Compound	Space group	Theory	Result
YScTeS	R3m, #160	DFT-r2SCAN	4d orbital population per Y atom (occupied states) 2.3; 3d orbital population per Sc atom (occupied states) 2.0; occupied Sc 3d band center relative to the Fermi level -2.75 eV; 5s orbital population per Te atom (occupied states) 1.7; occupied Te 5s band center relative to the Fermi level -12.48 eV; 5p orbital population per Te atom (occupied states) 4.6
Th<sub>2</sub>CoSi<sub>2</sub>	C2/m, #12	DFT-r2SCAN	6d orbital population per Th atom (occupied states) 2.9; occupied Th 6d band center relative to the Fermi level -2.34 eV; 5f orbital population per Th atom (occupied states) 0.5; occupied Th 5f band center relative to the Fermi level -1.56 eV; 3d orbital population per Co atom (occupied states) 7.9; occupied Co 3d band center relative to the Fermi level -1.79 eV
YSc<sub>2</sub>InO	P4/mmm, #123	DFT-r2SCAN	4d orbital population per Y atom (occupied states) 2.1; occupied Y 4d band center relative to the Fermi level -2.53 eV; 3d orbital population per Sc atom (occupied states) 1.8; occupied Sc 3d band center relative to the Fermi level -1.98 eV; 5s orbital population per In atom (occupied states) 1.2; occupied In 5s band center relative to the Fermi level -6.40 eV
AgTe<sub>2</sub>S	Cm, #8	r²SCAN+rVV10	3p orbital population per S atom (occupied states) 4.6; occupied S 3p band center relative to the Fermi level -3.52 eV
La<sub>2</sub>ZnO<sub>4</sub>	C2/m, #12	DFT-r2SCAN	5d orbital population per La atom (occupied states) 1.2; centroid of the occupied La 5d PDOS (E<sub>VBM</sub> = 0) -1.98 eV; 4f orbital population per La atom (occupied states) 0.2; centroid of the occupied La 4f PDOS (E<sub>VBM</sub> = 0) -1.05 eV; 3d orbital population per Zn atom (occupied states) 9.9; centroid of the occupied Zn 3d PDOS (E<sub>VBM</sub> = 0) -5.11 eV
GdYb<sub>3</sub>V<sub>4</sub>O<sub>16</sub>	C222, #21	DFT-r2SCAN	4f orbital population per Yb atom (occupied states) 13; centroid of the occupied Yb 4f PDOS (E<sub>VBM</sub> = 0) -1.31 eV; 3d orbital population per V atom (occupied states) 2.9; centroid of the occupied V 3d PDOS (E<sub>VBM</sub> = 0) -3.25 eV; 2p orbital population per O atom (occupied states) 4.8; centroid of the occupied O 2p PDOS (E<sub>VBM</sub> = 0) -2.19 eV
Ti<sub>3</sub>Cu<sub>2</sub>Zn<sub>3</sub>	Immm, #71	DFT-r2SCAN	3d orbital population per Ti atom (occupied states) 3.2; occupied Ti 3d band center relative to the Fermi level -1.57 eV; 3d orbital population per Cu atom (occupied states) 9.7; occupied Cu 3d band center relative to the Fermi level -3.44 eV; 3d orbital population per Zn atom (occupied states) 9.9; occupied Zn 3d band center relative to the Fermi level -7.28 eV
Ca<sub>2</sub>AgZn<sub>3</sub>Ge<sub>4</sub>	P-4m2, #115	DFT-r2SCAN	4d orbital population per Ag atom (occupied states) 9.8; occupied Ag 4d band center relative to the Fermi level -5.24 eV; 3d orbital population per Zn atom (occupied states) 9.9; occupied Zn 3d band center relative to the Fermi level -7.72 eV; 4s orbital population per Ge atom (occupied states) 1.7; occupied Ge 4s band center relative to the Fermi level -8.52 eV
YbPd2Sn	Fm-3m	DFT-r2SCAN	5d orbital population per Yb atom (occupied states) 2.0; occupied Yb 5d band center relative to the Fermi level -3.53 eV; 4f orbital population per Yb atom (occupied states) 13.6; occupied Yb 4f band center relative to the Fermi level -0.82 eV; 4d orbital population per Pd atom (occupied states) 9.3; occupied Pd 4d band center relative to the Fermi level -3.16 eV
GdScO<sub>3</sub>	Imma, #74	DFT-r2SCAN	2p orbital population per O atom (occupied states) 4.9; centroid of the occupied O 2p PDOS (E<sub>VBM</sub> = 0) -1.95 eV
orthorhombic Li<sub>3</sub>VF<sub>6</sub>	-	r²SCAN+U	3d orbital population per V atom (occupied states) 2.9; centroid of the occupied V 3d PDOS (E<sub>VBM</sub> = 0) -2.37 eV; 2p orbital population per F atom (occupied states) 5.7; centroid of the occupied F 2p PDOS (E<sub>VBM</sub> = 0) -4.72 eV
K<sub>2</sub>LiBS<sub>3</sub>	C2, #5	DFT-r2SCAN	3p orbital population per K atom (occupied states) 6.0; centroid of the occupied K 3p PDOS (E<sub>VBM</sub> = 0) -13.21 eV; 2p orbital population per B atom (occupied states) 2.3; 3p orbital population per S atom (occupied states) 4.9; centroid of the occupied S 3p PDOS (E<sub>VBM</sub> = 0) -1.77 eV